trigonal Ba3SrMg8 in P3m1, trigonal, neutral V_Mg (site 1 of 4), 36-atom supercell, elemental reference states by DFT-PBEsol → formation enthalpy 0.98 eV
monoclinic TiPtS3Se in Cm, monoclinic, neutral V_Pt, 36-atom supercell, elemental reference states by rev-vdW-DF2 (remark: doubtful: it includes the strain energy of another functional's geometry) → formation enthalpy 2.87 eV
tetragonal SrMg4Ge3 in P4/mmm, tetragonal, neutral V_Ge (8-fold site), 32-atom supercell, elemental reference states by DFT (r2SCAN) → formation enthalpy 2.45 eV
rhombohedral K3AuSe2 in R-3c, rhombohedral, neutral Se_i, 24-atom supercell, elemental reference states by r2SCAN+D4 (remark: doubtful: it includes the strain energy of another functional's geometry) → formation enthalpy 0.37 eV
trigonal TaPtSSe3 in P3m1, trigonal, neutral Se_S, 24-atom supercell, elemental reference states by r2SCAN+rVV10 → formation enthalpy 0.43 eV
tetragonal La2NiGa10 in I4/mmm, tetragonal, neutral V_Ga (site 1 of 4), 26-atom supercell, elemental reference states by DFT (LDA) (remark: doubtful: it includes the strain energy of another functional's geometry) → formation enthalpy 0.73 eV
monoclinic HfTi3VN5 in Cm, monoclinic, neutral Vac_Ti (site 3 of 3), 30-atom supercell, elemental reference states by PET-OMat-S (machine-learned potential) → formation enthalpy 2.92 eV
tetragonal Sr4GeS5 in I4, tetragonal, neutral V_S (5-fold site), 40-atom supercell, elemental reference states by DFT (r2SCAN) → formation enthalpy 3.92 eV
tetragonal Sr2Ir3PtGa4 in P-4m2, tetragonal, neutral Pt_Ga (site 1 of 3), 30-atom supercell, elemental reference states by hybrid DFT (HSE06) (remark: doubtful: it includes the strain energy of another functional's geometry) → formation enthalpy 1.13 eV
cubic Sc4CdZnO8 in F-43m, cubic, neutral Cd_Sc, 28-atom supercell, elemental reference states by DFT (r2SCAN) → formation enthalpy 8.36 eV
hexagonal Pt5Al in P-62m, hexagonal, neutral V_Pt (next to 2 Al and 10 Pt), Al-rich case, periodic cell with 36 atoms by MACE-MPA-0 (machine-learned potential) → formation enthalpy 0.59 eV
monoclinic SnGeTe2 in C2, monoclinic, neutral V_Sn (site 1 of 3), 36-atom supercell, elemental reference states by r2SCAN+SOC (remark: doubtful: it includes the strain energy of another functional's geometry) → formation enthalpy 0.52 eV